Computed values

| Compound | Symmetry | System | experiment | Method | Remark | Result |
|---|---|---|---|---|---|---|
| As2 Cu4 Li1 P1 | P4/mmm, tetragonal | external pressure of 4 GPa | - | optB86b-vdW | - | density of states N(E) averaged over approximately E<sub>F</sub> ± 0.2 eV 0.454 states/eV per atom |
| NiAs-type iron monotelluride | - | -1% strain applied along the [0001] axis | unstrained FeTe (P4/nmm): ordered moment = 2 μB (for Fe, approximate, slightly off-stoichiometric) | DFT (LDA) | - | density of states N(E) averaged over approximately E<sub>F</sub> ± 0.2 eV 0.978 states/eV per atom; average Fermi velocity 2.824 10⁵ m/s; spin polarisation in the vicinity of the Fermi level -36.76 %; max. atomic spin moment m<sub>s</sub> 2.018 μ_B |
| titanium vanadium oxide (TiVO<sub>4</sub>) | I-4m2, tetragonal | - | - | DFT-PBEsol | - | density of states N(E) averaged over approximately E<sub>F</sub> ± 0.2 eV 0.542 states/eV per atom; spin polarisation in the vicinity of the Fermi level 92.81 %; max. atomic spin moment m<sub>s</sub> 0.958 μ_B |
| CaMn2O3 | Cmmm | - | - | DFT-PBE | - | density of states N(E) averaged over approximately E<sub>F</sub> ± 0.2 eV 0.406 states/eV per atom; spin polarisation in the vicinity of the Fermi level -39.97 %; max. atomic spin moment m<sub>s</sub> 3.270 μ_B |
| As1 Nb2 P3 Ta2 | Pmm2, orthorhombic | - | - | DFT-r2SCAN | doubtful: the k-mesh, or the interpolation on it, may be too coarse | density of states N(E) averaged over approximately E<sub>F</sub> ± 0.2 eV 0.104 states/eV per atom |
| LiMg<sub>2</sub>Pt intermetallic | Fm-3m, cubic | biaxially strained by +2% in the (111) plane | - | TPSS | - | density of states N(E) averaged over approximately E<sub>F</sub> ± 0.2 eV 0.371 states/eV per atom; average Fermi velocity 8.162 10⁵ m/s |
| titanium phosphide (Ti<sub>2</sub>P) | P-62m, hexagonal | - | - | DFT-PBE | - | density of states N(E) averaged over approximately E<sub>F</sub> ± 0.2 eV 0.879 states/eV per atom |
| tantalum nickel silicide (TaNiSi<sub>2</sub>) | Pmn2<sub>1</sub>, orthorhombic | - | - | DFT-PBEsol | - | density of states N(E) averaged over approximately E<sub>F</sub> ± 0.2 eV 0.524 states/eV per atom |
| Cr<sub>2</sub>Tl intermetallic | I4/mmm, tetragonal | - | - | DFT-r2SCAN | - | density of states N(E) averaged over approximately E<sub>F</sub> ± 0.2 eV 0.786 states/eV per atom; average Fermi velocity 3.512 10⁵ m/s |
| NbSe<sub>2</sub> (niobium(IV) selenide) | R-3m, rhombohedral | - | - | DFT (LDA) | - | density of states N(E) averaged over approximately E<sub>F</sub> ± 0.2 eV 0.594 states/eV per atom; average Fermi velocity 4.741 10⁵ m/s |
| Pt6GeSi2 | P-62m | -3% uniaxial strain along [11-20], other dimensions held | - | DFT-PBE | - | density of states N(E) averaged over approximately E<sub>F</sub> ± 0.2 eV 0.204 states/eV per atom |
| AuAgIn | P63/mmc | - | - | DFT (LDA) | - | density of states N(E) averaged over approximately E<sub>F</sub> ± 0.2 eV 0.228 states/eV per atom |